a mean-field microkinetic model on r2SCAN+rVV10//rev-vdW-DF2 (worse than guessing on published processes) run on thermal ALD of Mo on Mo(321) from Mo((CH3)3CN)2(N(CH3)2)2, then H2O, doses: 10 Pa for 2 s then 100 Pa for 10 s, with 5 s purges (remark: this model missed its lab check; every site acts as a step edge in the model; the model has no sink for the precursor's carbon, so any that stays limits growth; saturation is unsure, as dense layers rebuild the surface; no growth of Mo, with solid C favoured; that may be false, as this functional puts deposition too far uphill) finished: net Mo atom uptake per ALD cycle at 100 °C = 0.00 atoms/nm²
r2SCAN+rVV10//rev-vdW-DF2 run on MoSi2(10-11) surface reaction MoCl3* → MoCl2* + Cl* (hexagonal crystal structure, Si-terminated slab) (remark: the same calculation in rev-vdW-DF2 missed its lab check; the surface itself rearranges; no saddle, as the path falls straight to the products) finished: maximum energy along the proposed reaction path, relative to the adsorbed reactant = 0.30 eV
r2SCAN on HSE06 geometries run on InGaZnO4 (space group P2/m), Sn–vacancy complex (SnIn–VGa), Ga and Zn ordered in rows, charge -1, spin 1/2, on the In site with 6 O at a mean 2.19 Å, about C1 symmetry, nucleus: Sn with 6 O at 2.01 to 2.14 Å, part of the defect, 4.86 Å from the atom with the most spin (remark: the isotropic part lacks core polarization) finished: Fermi contact term of the ¹¹⁹Sn hyperfine interaction = 15.2 MHz, anisotropic part (A∥ − a)/2 of the ¹¹⁹Sn hyperfine interaction = -0.38 MHz
RPBE//rev-vdW-DF2 run on decomposition of surface-bound SiCl(CH3)3 to surface-bound Si(CH3)3 and chlorine adatom on Co(0001) (remark: the reactant is unbound in this method, so this means little) finished: reaction barrier measured from the adsorbed reactant = 0.97 eV
rev-vdW-DF2//r2SCAN+rVV10 run on amorphous Al2O3 with 7.2 OH per nm², reaction O-H* + Ru(tmm)(CO)3 → O-Ru(CO)3(tmm·H)* (Ru(tmm)(CO)3 = tricarbonyl(trimethylenemethane)ruthenium) at a full inhibitor layer of acetylacetone (enol) (bound by Hacac + OH* → C5H7O2* + H2O; 3.6 per nm²), less one molecule per cell,, 1.11 nm² cell (remark: not checked against measurements; an unconfirmed saddle; one patch of a glass that a learned potential made; the slab has a lower form) finished: apparent barrier (transition state vs. separated reactants) = 1.50 eV, E_a from the adsorbed state = 1.86 eV, E_TS(inhibited) − E_TS(uninhibited), each at its best site = 0.80 eV
HSE06-D3(BJ)//r2SCAN+rVV10 with a CCSD(T) cluster correction run on NH2/NH-terminated β-Si3N4(0001) (6.0 NH2/nm², 6.0 NH/nm²), etch step (*N)SiF3 + MeOH(g) → *NH + SiF3(OCH3)(g) (MeOH breaking the last Si-N back bond; once the site has reacted with 2 HF; the site also has a dative bond), 1.50 nm² cell (remark: not checked against measurements; the reference surface relaxed to a lower form) finished: reactant adsorption energy (negative if bound) = -0.55 eV, ΔE_rxn with reactants and products at infinite separation = -0.31 eV, energy of reaction from infinitely separated reactants to surface-bound products prior to desorption = -1.04 eV, desorption energy of the gas-phase product = 0.73 eV
transition-state theory on ωB97M-V//r2SCAN+rVV10 run on methylated amorphous SiO2 as a model for SiOCH, with 2.8 Si–CH3 nm⁻² and 1.4 OH nm⁻², reaction C3H9Si* + H2O → C3H10OSi + H* at a full inhibitor layer of (dimethylamino)trimethylsilane (bound by SiMe3(NMe2) + H* → SiC3H9* + C2H7N; 0.7 per nm²), 1.45 nm² cell, gas at 10 Pa (remark: r2SCAN+rVV10 missed its lab check on layers' densities and losses; one patch of a glass that a learned potential made; the slab may have a lower form) finished: log10 of the net turnover frequency in s⁻¹ at 150 °C, neglecting competing reactions = -14.4, log10 of the net turnover frequency in s⁻¹ at 250 °C, neglecting competing reactions = -11.7, log10 of the net turnover frequency in s⁻¹ at 350 °C, neglecting competing reactions = -9.9, log10 of the net turnover frequency in s⁻¹ at 450 °C, neglecting competing reactions = -8.5
RPBE ΔSCF on r2SCAN+rVV10 geometries run on clean W(110) surface, surface W atom (bonded to 10 W, and to Cl of the adsorbate; level with the adsorbate-free surface's top heavy atom; one of 3 alike) beside adsorbed atomic Cl, coverage 0.88 per nm² (remark: its lab check passed, but had no case like this) finished: W 4f7/2 binding energy (referenced to the Fermi level, calibrated to one measured line) = 31.26 eV, W 4f7/2 chemical shift referenced to the substrate's own W 4f7/2 line = -0.13 eV
ωB97M-V/C-PCM//B3LYP-D4 run on Ta–O bond scission in TaO(OH)2-OTaO(OH)2, a molecular model of Ta2O5, via acidic hydrolysis with H3O⁺ in water, 6 further explicit waters, etchant at 1 mol/L, hydrolysis (remark: this method missed its lab check; the change with temperature is unreliable; the metal has fewer neighbors than in many solids, so may react far more easily than its film; the metal may hold too few waters; ωB97M-V's barriers on metals are below measured ones; forms with a further bridge, which can be much lower, were left out) finished: per-bond log10 TST rate (rate in s⁻¹) for 1 M etchant at T = 80 °C = -6.7, per-bond log10 TST rate (rate in s⁻¹) for 1 M etchant at T = 160 °C = -3.3
r2SCAN molecular dynamics run on C (space group Fd-3m), recoiling C atom, bonded to 4 C, 184-atom cell at 0 K, kicked along [-1 -0.52 -0.09], 43° from pointing at a bonded neighbour, on a line that passes 0.8 Å from the C atom 2.4 Å ahead (remark: not checked against measurements) finished: stored energy E_stored of the relaxed displacement damage from a primary knock-on atom of 39.1 eV = 11.84 eV, stored energy E_stored of the relaxed displacement damage from a primary knock-on atom of 42.8 eV = 20.29 eV
HSE06 hybrid DFT run on Rh7B3 (space group P63mc), r2SCAN structure finished: Fermi velocity averaged over the Fermi surface = 2.36 ×10⁵ m/s
r2SCAN meta-GGA run on an O vacancy near the interface of HfO2/SiO2 on Si(001), 3.5 Å into the amorphous HfO2 from interface 2, the first interface of SiO2 with HfO2, at a site bonded to 3 Hf, Fermi level at the VBM of Si, against O2 molecules (remark: one site in one model; the defect moves or rebonds away from this site; a lower structure may be missing; not checked against measurements) finished: ΔH_f (q = +2) = 3.92 eV